With PET-MAD-S 1.6 (machine-learned potential), we obtain for Sr3Hg2P4 [C2/m] (remark: without LO-TO splitting) a highest zone-center phonon of 402 cm-1.
With AM05, we obtain for CsCl-type AgSc (remark: without LO-TO splitting) a highest zone-center phonon of 169 cm-1.
With GGA-PBEsol, we obtain for LiSc2NbO6 [P21/c, No. 14] (remark: without LO-TO splitting) a highest zone-center phonon of 752 cm-1.
Calculations on CoPd7Si2 [I4/mmm, No. 139] with MACE-MPA-0 (machine-learned potential) (remark: without LO-TO splitting) yield a highest zone-center phonon of 344 cm-1.